Computed values

At the r2SCAN meta-GGA level, Ag3NaC2O6 (No. 164) (remark: doubtful: the cell and its end members may not have kept one structure) shows an excess enthalpy over a mechanical mixture of P63/mmc Na2CO3 and P63/mmc Ag2CO3 of -17.99 meV/atom.